Relaxed structures from a DFT study of a neutral Si atom on In's site in clean InAs(110)

They can include metastable forms and reference structures, such as a clean host or a free molecule. Learned potentials proposed many of the starting structures, and made any amorphous part.

A slab (As54H12In53Si, net moment 1 μB), relaxed in r2SCAN+rVV10 with the first 24 atoms held:
120
Lattice="12.9031 0 0 0 12.1652 0 0 0 32.5" pbc="T T F"
H 0 1.01 6
H 4.301 1.01 6
H 8.602 1.01 6
H 0 7.093 6
H 4.301 7.093 6
H 8.602 7.093 6
H 2.151 3.679 6.18
H 6.452 3.679 6.18
H 10.753 3.679 6.18
H 2.151 9.761 6.18
H 6.452 9.761 6.18
H 10.753 9.761 6.18
In 0 0 7.429
In 4.301 0 7.429
In 8.602 0 7.429
As 2.151 4.562 7.429
As 6.452 4.562 7.429
As 10.753 4.562 7.429
In 0 6.083 7.429
In 4.301 6.083 7.429
In 8.602 6.083 7.429
As 2.151 10.645 7.429
As 6.452 10.645 7.429
As 10.753 10.645 7.429
In 2.15 2.936 9.518
In 6.452 2.936 9.518
In 10.753 2.937 9.521
In 2.15 9.021 9.521
In 6.452 9.021 9.521
In 10.753 9.021 9.521
As 0 1.415 9.617
As 4.301 1.415 9.617
As 8.602 1.415 9.617
As 0 7.5 9.616
As 4.301 7.501 9.615
As 8.602 7.499 9.616
As 2.151 4.446 11.688
As 6.451 4.446 11.688
As 10.753 4.444 11.694
In 0 5.964 11.745
In 4.301 5.966 11.744
In 8.602 5.964 11.745
As 2.15 10.528 11.695
As 6.452 10.528 11.695
As 10.753 10.528 11.694
In 0 12.048 11.749
In 4.301 12.046 11.747
In 8.602 12.048 11.749
As 0.001 1.414 13.884
As 4.301 1.414 13.879
As 8.602 1.414 13.884
In 2.15 2.935 13.85
In 6.452 2.935 13.85
In 10.753 2.933 13.858
As -0.001 7.492 13.879
As 4.301 7.496 13.877
As 8.603 7.493 13.879
In 2.149 9.014 13.858
In 6.453 9.014 13.858
In 10.753 9.013 13.855
As 2.15 4.449 16.011
As 6.452 4.449 16.011
As 10.753 4.437 16.028
In 4.301 5.971 16.02
In 8.607 5.966 16.02
In 12.899 5.966 16.021
As 2.149 10.529 16.02
As 6.453 10.529 16.02
As 10.753 10.529 16.016
In 4.301 12.047 16.015
In 8.604 12.049 16.023
In 12.902 12.049 16.023
As 0.001 1.402 18.171
As 4.301 1.412 18.154
As 8.601 1.402 18.171
In 2.146 2.928 18.166
In 6.456 2.927 18.166
In 10.752 2.928 18.199
As 4.301 7.507 18.157
As 8.607 7.51 18.151
As 12.898 7.51 18.151
In 2.15 9.026 18.191
In 6.452 9.026 18.191
In 10.753 9.041 18.197
As 2.139 4.436 20.321
As 6.463 4.436 20.321
In 4.301 5.933 20.26
In 8.608 5.977 20.277
In 12.897 5.977 20.277
In 4.301 12.048 20.287
In 0.02 12.063 20.327
In 8.582 12.063 20.327
As 10.753 4.435 20.361
As 2.162 10.499 20.379
As 6.44 10.499 20.379
As 10.753 10.545 20.366
As 4.301 1.428 22.441
As 8.607 7.526 22.427
As 12.899 7.526 22.427
As 0.031 1.468 22.477
As 8.571 1.468 22.477
As 4.301 7.397 22.469
In 2.2 3.013 22.56
In 6.402 3.013 22.56
In 10.752 2.959 22.586
In 2.174 9.004 22.601
In 6.428 9.005 22.601
In 10.753 9.057 22.577
In 0.009 11.624 24.141
In 4.301 11.619 24.147
In 8.593 11.624 24.141
In 0.052 5.572 24.152
In 8.551 5.573 24.152
Si 4.301 5.864 24.273
As 2.406 4.492 24.761
As 6.196 4.492 24.761
As 10.753 4.296 24.884
As 2.155 10.335 24.893
As 6.447 10.335 24.894
As 10.753 10.356 24.887

A slab (As54H12In53Si, net moment 1 μB), relaxed in r2SCAN+rVV10 with the first 24 atoms held:
120
Lattice="12.9031 0 0 0 12.1652 0 0 0 32.5" pbc="T T F"
H 0 1.01 6
H 4.301 1.01 6
H 8.602 1.01 6
H 0 7.093 6
H 4.301 7.093 6
H 8.602 7.093 6
H 2.151 3.679 6.18
H 6.452 3.679 6.18
H 10.753 3.679 6.18
H 2.151 9.761 6.18
H 6.452 9.761 6.18
H 10.753 9.761 6.18
In 0 0 7.429
In 4.301 0 7.429
In 8.602 0 7.429
As 2.151 4.562 7.429
As 6.452 4.562 7.429
As 10.753 4.562 7.429
In 0 6.083 7.429
In 4.301 6.083 7.429
In 8.602 6.083 7.429
As 2.151 10.645 7.429
As 6.452 10.645 7.429
As 10.753 10.645 7.429
In 2.151 2.94 9.524
In 6.452 2.938 9.52
In 10.751 2.938 9.52
In 2.151 9.019 9.52
In 6.451 9.019 9.52
In 10.753 9.02 9.52
As 0 1.419 9.614
As 4.301 1.419 9.613
As 8.602 1.416 9.616
As 0 7.498 9.617
As 4.301 7.497 9.619
As 8.602 7.499 9.617
As 2.15 4.445 11.702
As 6.453 4.447 11.692
As 10.751 4.445 11.693
In -0.001 5.964 11.748
In 8.603 5.966 11.748
As 2.151 10.529 11.692
As 6.45 10.526 11.694
As 10.754 10.528 11.694
In 0.001 12.049 11.74
In 4.301 12.048 11.739
In 8.601 12.044 11.744
In 4.301 5.964 11.751
As 4.304 1.419 13.867
As 8.601 1.404 13.88
As 12.901 1.418 13.87
In 2.151 2.936 13.87
In 6.458 2.936 13.855
In 10.746 2.934 13.856
As 0.001 7.493 13.883
As 4.299 7.494 13.888
As 8.603 7.497 13.883
In 2.149 9.014 13.853
In 6.451 9.012 13.857
In 10.754 9.014 13.857
As 2.149 4.449 16.04
As 6.458 4.459 16.012
As 10.748 4.453 16.015
In 4.301 5.967 16.03
In 8.606 5.986 16.036
In 12.899 5.972 16.03
As 2.152 10.527 16.015
As 6.446 10.514 16.026
As 10.756 10.517 16.026
In 4.305 12.044 15.991
In 8.601 12.037 16.019
In 12.899 12.042 15.995
As 4.316 1.42 18.119
As 8.599 1.418 18.144
As 12.891 1.424 18.122
In 2.153 2.911 18.188
In 6.46 2.955 18.178
In 10.741 2.951 18.184
As 0.016 7.466 18.191
As 4.28 7.476 18.188
As 8.609 7.532 18.171
In 2.139 9.014 18.18
In 6.432 9.018 18.208
In 10.786 9.028 18.214
In 0.03 12.071 20.249
In 4.283 12.051 20.238
As 6.463 4.47 20.337
As 10.742 4.477 20.333
In 4.295 5.969 20.347
In 8.602 6.031 20.323
In 8.599 12.061 20.281
As 2.143 4.349 20.434
In 12.899 5.982 20.381
As 2.15 10.503 20.351
As 6.441 10.526 20.371
As 10.77 10.548 20.373
As 0.154 1.593 22.338
As 4.144 1.568 22.315
As 8.642 1.505 22.379
Si 2.146 2.953 22.403
In 6.439 2.978 22.536
As 4.274 7.52 22.499
As 8.613 7.544 22.506
As 12.897 7.459 22.542
In 10.822 3.09 22.586
In 2.093 9.035 22.591
In 6.437 9.053 22.606
In 10.804 9.057 22.596
In 4.305 5.418 24.052
In 8.603 11.714 24.081
In 0.066 11.771 24.077
In 4.231 11.755 24.056
In 8.623 5.517 24.173
As 2.135 3.995 24.481
In 0.023 5.737 24.605
As 6.404 10.51 24.823
As 10.8 10.512 24.821
As 6.454 4.226 24.872
As 10.742 4.223 24.931
As 2.148 10.426 24.861

A slab (As54H12In53Si, net moment 1 μB), relaxed in r2SCAN+rVV10 with the first 24 atoms held:
120
Lattice="12.9031 0 0 0 12.1652 0 0 0 32.5" pbc="T T F"
H 0 1.01 6
H 4.301 1.01 6
H 8.602 1.01 6
H 0 7.093 6
H 4.301 7.093 6
H 8.602 7.093 6
H 2.151 3.679 6.18
H 6.452 3.679 6.18
H 10.753 3.679 6.18
H 2.151 9.761 6.18
H 6.452 9.761 6.18
H 10.753 9.761 6.18
In 0 0 7.429
In 4.301 0 7.429
In 8.602 0 7.429
As 2.151 4.562 7.429
As 6.452 4.562 7.429
As 10.753 4.562 7.429
In 0 6.083 7.429
In 4.301 6.083 7.429
In 8.602 6.083 7.429
As 2.151 10.645 7.429
As 6.452 10.645 7.429
As 10.753 10.645 7.429
In 2.151 2.94 9.521
In 6.452 2.94 9.521
In 10.753 2.937 9.519
In 2.151 9.017 9.519
In 6.451 9.017 9.519
In 10.753 9.018 9.519
As 0.001 1.417 9.616
As 4.301 1.419 9.615
As 8.601 1.417 9.616
As -0.001 7.497 9.616
As 4.301 7.495 9.622
As 8.603 7.497 9.616
As 10.753 4.436 11.698
As 2.149 4.45 11.693
As 6.453 4.45 11.693
In 8.608 5.965 11.748
In 12.897 5.965 11.748
As 2.151 10.527 11.69
As 6.451 10.527 11.69
As 10.753 10.531 11.688
In 0.001 12.046 11.744
In 4.301 12.046 11.74
In 8.601 12.046 11.744
In 4.301 5.969 11.762
In 2.148 2.924 13.843
In 6.454 2.924 13.843
As 0.005 1.398 13.886
As 4.301 1.407 13.876
As 8.597 1.398 13.886
In 10.753 2.916 13.86
As 4.301 7.501 13.903
As 8.61 7.508 13.874
As 12.895 7.508 13.874
In 2.148 9.018 13.854
In 6.454 9.018 13.854
In 10.753 9.043 13.866
As 2.142 4.45 15.996
As 6.46 4.45 15.996
As 10.753 4.444 16.009
In 4.301 5.943 16.025
In 8.61 5.972 16.004
In 12.895 5.972 16.004
As 2.165 10.499 16.038
As 6.437 10.499 16.038
As 10.753 10.569 16.027
In 4.301 12.04 16.012
In 0.029 12.063 16.051
In 8.573 12.063 16.051
As 4.301 1.421 18.14
As 8.613 7.501 18.139
As 12.892 7.501 18.139
As 0.03 1.469 18.17
As 8.572 1.469 18.17
In 2.196 2.992 18.19
In 6.406 2.992 18.19
In 10.753 2.955 18.191
In 2.159 8.984 18.212
In 6.443 8.984 18.212
In 10.753 9.045 18.179
As 4.301 7.373 18.27
As 2.331 4.591 20.33
As 6.271 4.591 20.33
In 0.014 6.004 20.29
Si 4.301 6.002 20.254
In 8.588 6.004 20.29
As 2.149 10.53 20.326
As 6.453 10.53 20.326
As 10.753 10.535 20.342
In -0.001 12.079 20.285
In 4.301 12.064 20.275
In 8.603 12.079 20.285
As 10.753 4.442 20.36
As 4.301 7.312 22.245
As 4.301 1.444 22.425
As 0.068 1.509 22.394
As 8.535 1.509 22.394
As 8.607 7.498 22.457
As 12.899 7.498 22.457
In 2.2 8.956 22.473
In 6.402 8.956 22.473
In 10.753 2.938 22.589
In 2.239 3.078 22.607
In 6.363 3.079 22.608
In 10.753 9.042 22.562
In 0.043 11.639 24.043
In 8.559 11.639 24.043
In 4.301 11.587 24.083
In 0.011 5.512 24.173
In 8.591 5.512 24.173
In 4.3 5.845 24.534
As 2.163 10.274 24.777
As 6.439 10.274 24.777
As 10.753 10.429 24.814
As 10.752 4.25 24.891
As 2.165 4.283 24.92
As 6.437 4.284 24.92

A slab (As54H12In53Si, net moment 0.6 μB), relaxed in r2SCAN+rVV10 with the first 24 atoms held:
120
Lattice="12.9031 0 0 0 12.1652 0 0 0 32.5" pbc="T T F"
H 0 1.01 6
H 4.301 1.01 6
H 8.602 1.01 6
H 0 7.093 6
H 4.301 7.093 6
H 8.602 7.093 6
H 2.151 3.679 6.18
H 6.452 3.679 6.18
H 10.753 3.679 6.18
H 2.151 9.761 6.18
H 6.452 9.761 6.18
H 10.753 9.761 6.18
In 0 0 7.429
In 4.301 0 7.429
In 8.602 0 7.429
As 2.151 4.562 7.429
As 6.452 4.562 7.429
As 10.753 4.562 7.429
In 0 6.083 7.429
In 4.301 6.083 7.429
In 8.602 6.083 7.429
As 2.151 10.645 7.429
As 6.452 10.645 7.429
As 10.753 10.645 7.429
In 2.151 2.944 9.535
In 6.456 2.936 9.519
In 10.748 2.937 9.519
In 2.15 9.018 9.517
In 6.45 9.02 9.52
In 10.754 9.02 9.52
As 0 1.421 9.615
As 4.301 1.421 9.615
As 8.602 1.41 9.62
As 0.001 7.497 9.618
As 4.3 7.497 9.618
As 8.602 7.502 9.614
As 2.151 4.443 11.731
As 6.456 4.455 11.687
As 10.748 4.455 11.687
In 0.001 5.963 11.749
In 4.3 5.963 11.749
As 2.15 10.523 11.694
As 6.445 10.516 11.702
As 10.759 10.516 11.702
In -0.001 12.041 11.735
In 4.302 12.041 11.735
In 8.602 12.031 11.746
In 8.602 5.984 11.754
In 6.459 2.936 13.839
In 10.745 2.936 13.839
As 4.309 1.415 13.867
As 8.602 1.41 13.871
As 12.895 1.415 13.867
In 2.15 2.908 13.888
As 0.017 7.463 13.905
As 4.284 7.463 13.905
As 8.602 7.525 13.887
In 2.151 9.004 13.851
In 6.424 9.019 13.882
In 10.78 9.019 13.882
As 6.46 4.445 16.006
As 10.744 4.445 16.006
In 0.006 5.93 16.05
In 8.602 5.983 16.008
As 2.151 10.525 16.014
As 6.427 10.57 16.032
As 10.777 10.57 16.032
In 0.038 12.088 16.02
In 4.262 12.088 16.02
In 8.602 12.059 16.017
In 4.295 5.93 16.05
As 2.151 4.326 16.183
As 0.164 1.552 18.147
As 4.136 1.552 18.147
As 4.304 7.509 18.144
As 8.602 7.512 18.147
As 12.9 7.509 18.144
As 8.602 1.432 18.15
Si 2.151 2.938 18.167
In 6.432 2.962 18.181
In 10.771 2.962 18.181
In 2.15 9.024 18.183
In 6.454 9.038 18.176
In 10.75 9.038 18.176
As 2.151 4.317 20.156
In 0.001 5.935 20.231
In 4.3 5.935 20.231
In 8.602 5.985 20.278
As 2.15 10.523 20.348
As 6.427 10.564 20.32
As 10.776 10.564 20.32
In 0.036 12.097 20.262
In 4.265 12.097 20.263
In 8.602 12.068 20.279
As 6.46 4.431 20.361
As 10.744 4.432 20.361
As 4.314 1.427 22.441
As 12.891 1.427 22.44
As 0.016 7.495 22.386
As 4.285 7.495 22.386
As 8.602 7.552 22.412
As 8.602 1.42 22.455
In 2.15 2.927 22.496
In 6.425 9.055 22.531
In 10.779 9.055 22.531
In 6.462 2.959 22.59
In 10.742 2.959 22.59
In 2.15 9.035 22.569
In 4.309 5.55 24.114
In 12.895 5.55 24.114
In 8.602 5.584 24.125
In 0.002 11.622 24.151
In 4.299 11.621 24.151
In 8.602 11.606 24.155
As 2.151 4.25 24.788
As 6.46 4.29 24.882
As 10.744 4.29 24.882
As 2.15 10.334 24.882
As 6.442 10.321 24.868
As 10.762 10.321 24.868

A slab (As54H12In53Si, net moment 0.5 μB), relaxed in r2SCAN+rVV10 with the first 24 atoms held:
120
Lattice="12.9031 0 0 0 12.1652 0 0 0 32.5" pbc="T T F"
H 0 1.01 6
H 4.301 1.01 6
H 8.602 1.01 6
H 0 7.093 6
H 4.301 7.093 6
H 8.602 7.093 6
H 2.151 3.679 6.18
H 6.452 3.679 6.18
H 10.753 3.679 6.18
H 2.151 9.761 6.18
H 6.452 9.761 6.18
H 10.753 9.761 6.18
In 0 0 7.429
In 4.301 0 7.429
In 8.602 0 7.429
As 2.151 4.562 7.429
As 6.452 4.562 7.429
As 10.753 4.562 7.429
In 0 6.083 7.429
In 4.301 6.083 7.429
In 8.602 6.083 7.429
As 2.151 10.645 7.429
As 6.452 10.645 7.429
As 10.753 10.645 7.429
In 2.151 2.945 9.536
In 6.456 2.937 9.519
In 10.748 2.936 9.519
In 2.151 9.018 9.517
In 6.45 9.019 9.52
In 10.755 9.019 9.52
As 0 1.421 9.615
As 4.301 1.421 9.615
As 8.602 1.409 9.62
As 0.002 7.497 9.619
As 4.3 7.497 9.619
As 8.602 7.502 9.614
As 2.151 4.443 11.733
As 6.457 4.455 11.687
As 10.747 4.455 11.687
In 0.001 5.963 11.748
In 4.301 5.963 11.748
As 2.151 10.523 11.693
As 6.445 10.515 11.703
As 10.759 10.516 11.702
In -0.001 12.041 11.734
In 4.302 12.041 11.734
In 8.602 12.03 11.746
In 8.602 5.985 11.754
In 6.459 2.936 13.839
In 10.745 2.936 13.838
In 2.151 9.004 13.85
As 4.309 1.415 13.867
As 8.602 1.41 13.871
As 12.895 1.415 13.867
In 2.151 2.908 13.889
As 0.018 7.463 13.905
As 4.283 7.463 13.905
As 8.602 7.528 13.887
In 6.423 9.02 13.883
In 10.781 9.021 13.883
As 6.461 4.444 16.006
As 10.743 4.444 16.005
In 0.004 5.93 16.049
In 8.602 5.984 16.006
As 2.151 10.525 16.014
As 6.426 10.571 16.034
As 10.779 10.572 16.034
In 0.04 12.09 16.021
In 4.262 12.09 16.022
In 8.602 12.059 16.016
In 4.296 5.93 16.05
As 2.15 4.324 16.181
As 0.165 1.552 18.146
As 4.137 1.552 18.147
As 4.304 7.509 18.144
As 8.602 7.511 18.147
As 12.9 7.509 18.144
As 8.602 1.431 18.151
Si 2.151 2.938 18.165
In 6.434 2.962 18.182
In 10.771 2.963 18.181
In 2.151 9.024 18.183
In 6.454 9.038 18.177
In 10.749 9.037 18.177
As 2.149 4.311 20.154
In 0.001 5.931 20.227
In 4.299 5.93 20.228
In 8.602 5.983 20.277
As 2.151 10.521 20.349
As 6.427 10.565 20.32
As 10.778 10.565 20.319
In 0.039 12.097 20.262
In 4.264 12.097 20.264
In 8.603 12.068 20.28
As 6.46 4.428 20.363
As 10.743 4.428 20.363
As 4.315 1.426 22.444
As 12.89 1.423 22.442
As 0.017 7.493 22.382
As 4.284 7.491 22.381
As 8.602 7.553 22.409
As 8.602 1.42 22.46
In 2.15 2.922 22.498
In 6.424 9.054 22.529
In 10.78 9.055 22.528
In 6.462 2.96 22.595
In 10.742 2.955 22.593
In 2.152 9.034 22.57
In 4.311 5.55 24.113
In 12.893 5.55 24.109
In 8.603 5.59 24.128
In 0.002 11.617 24.153
In 4.299 11.621 24.155
In 8.602 11.602 24.158
As 2.149 4.25 24.781
As 6.462 4.294 24.886
As 10.746 4.294 24.885
As 2.151 10.33 24.884
As 6.441 10.317 24.868
As 10.762 10.316 24.868

A slab (As54H12In53Si, net moment 0.8 μB), relaxed in r2SCAN+rVV10 with the first 24 atoms held:
120
Lattice="12.9031 0 0 0 12.1652 0 0 0 32.5" pbc="T T F"
H 0 1.01 6
H 4.301 1.01 6
H 8.602 1.01 6
H 0 7.093 6
H 4.301 7.093 6
H 8.602 7.093 6
H 2.151 3.679 6.18
H 6.452 3.679 6.18
H 10.753 3.679 6.18
H 2.151 9.761 6.18
H 6.452 9.761 6.18
H 10.753 9.761 6.18
In 0 0 7.429
In 4.301 0 7.429
In 8.602 0 7.429
As 2.151 4.562 7.429
As 6.452 4.562 7.429
As 10.753 4.562 7.429
In 0 6.083 7.429
In 4.301 6.083 7.429
In 8.602 6.083 7.429
As 2.151 10.645 7.429
As 6.452 10.645 7.429
As 10.753 10.645 7.429
In 2.151 2.933 9.538
In 6.459 2.939 9.514
In 10.745 2.939 9.514
In 2.151 9.011 9.512
In 6.43 9.026 9.534
In 10.775 9.026 9.534
As 4.304 1.426 9.609
As 8.602 1.415 9.613
As 12.9 1.426 9.609
As 0.017 7.471 9.634
As 4.284 7.471 9.634
As 8.602 7.523 9.611
As 6.46 4.451 11.68
As 10.744 4.451 11.68
In 8.602 5.987 11.734
As 2.151 10.525 11.684
As 6.424 10.566 11.699
As 10.78 10.566 11.699
In 8.602 12.049 11.745
As 2.15 4.332 11.845
In 0.006 5.935 11.774
In 4.296 5.935 11.774
In 0.039 12.087 11.751
In 4.262 12.087 11.751
Si 2.151 2.934 13.837
In 6.433 2.954 13.846
In 10.771 2.954 13.846
In 2.151 9.017 13.848
In 6.452 9.034 13.845
In 10.752 9.034 13.845
As 8.602 1.425 13.867
As 0.162 1.544 13.866
As 4.139 1.545 13.865
As 4.303 7.505 13.867
As 8.602 7.512 13.867
As 12.901 7.505 13.867
As 2.151 4.323 15.824
As 6.46 4.443 16.013
As 10.744 4.443 16.013
In 0.007 5.928 15.963
In 4.295 5.928 15.963
In 8.602 5.982 16.007
As 2.151 10.527 16.006
As 6.427 10.571 15.983
As 10.778 10.571 15.983
In 0.038 12.089 15.994
In 4.263 12.089 15.994
In 8.602 12.058 16.004
As 4.309 1.42 18.145
As 8.602 1.414 18.146
As 12.895 1.42 18.145
In 2.151 2.916 18.125
As 0.017 7.467 18.104
As 4.284 7.467 18.105
As 8.602 7.527 18.127
In 6.425 9.023 18.14
In 10.779 9.024 18.14
In 6.459 2.941 18.188
In 10.745 2.941 18.188
In 2.151 9.008 18.176
As 2.151 4.435 20.287
As 6.456 4.443 20.346
As 10.748 4.443 20.345
In 0 5.969 20.259
In 4.302 5.969 20.26
In 8.602 5.988 20.26
As 2.151 10.511 20.338
As 6.447 10.502 20.327
As 10.758 10.502 20.327
In 4.303 12.042 20.273
In 8.602 12.034 20.268
In 12.901 12.042 20.273
As 4.302 1.43 22.418
As 8.602 1.421 22.421
As 12.902 1.43 22.418
As 0.001 7.511 22.416
As 4.3 7.511 22.416
As 8.602 7.515 22.426
In 2.151 2.96 22.523
In 6.456 2.954 22.565
In 10.748 2.954 22.565
In 2.15 9.038 22.567
In 6.449 9.04 22.563
In 10.755 9.04 22.563
In 4.303 5.541 24.124
In 8.601 5.542 24.131
In 12.902 5.54 24.123
In 0.001 11.631 24.133
In 4.3 11.63 24.133
In 8.602 11.624 24.137
As 2.151 4.252 24.843
As 6.451 4.26 24.873
As 10.752 4.262 24.873
As 2.15 10.347 24.873
As 6.449 10.345 24.873
As 10.756 10.345 24.873
